Calculated properties

Within r2SCAN+rVV10, the etch step (*O)SnF3 + H2O(g) → *OH + SnF3(OH)(g) (H2O breaking the last Sn-O back bond; once the site has reacted with 2 HF; Sn in place of the reacting Si atom; the site also has a dative bond to *OH) on α-cristobalite SiO2(101) with 4.9 single silanols per nm² (1.63 nm² cell) (remark: not checked against measurements) is found to have an adsorption energy before reaction (negative if bound) of -1.05 eV and a reaction energy (from the separated reactants to the separated products, at the best site found) of 1.24 eV.

The etch step H2O2(g) → H2O (near the surface, with no covalent bond to it) + O (on the site's own Si and its neighbour Si), with the surface's Si-Si (the named bond) parted (the first reaction of H2O2 near the Si-Si chain bond of (*Si)(*SiH)2SiF) on Si(110), with one H on each top Si atom (1.25 nm² cell) was studied in rev-vdW-DF2//r2SCAN+rVV10 (remark: not checked against measurements), where its adsorption energy before reaction (negative if bound) equals -0.26 eV and its reaction energy (from the separated reactants to the product) equals -4.75 eV.